DFT results

compound; symmetry; case; theory; remark; result
wurtzite aluminum nitride; P63mc; Er-on-Al substitution, neutral defects, 1 × 10²⁰ cm⁻³, directionally averaged; PBEsol (partly with r²SCAN force constants) + T-matrix and Boltzmann transport; the same calculation in r2SCAN missed its lab check; "κ_lat at 300 K with boundary scattering (L = 20 nm) 28.1 W/m·K; κ_lat at 300 K with boundary scattering (L = 100 nm) 56.2 W/m·K; κ_lat at 300 K with boundary scattering (L = 1000 nm) 80.1 W/m·K"
diamond cubic Si; Fd-3m; Ta on Si's site, charge -1, 2 unpaired electrons, no free-carrier scattering, 1e20 defects/cm³; r²SCAN + T-matrix and Boltzmann transport; "this method missed its lab check on dopants that give free carriers; leaves out scattering by the defect's spin or reorientation"; "lattice thermal conductivity at 300 K with defect scattering from the mass difference only 61.1 W/m·K; κL (300 K, defect IFC perturbation only) 94.8 W/m·K"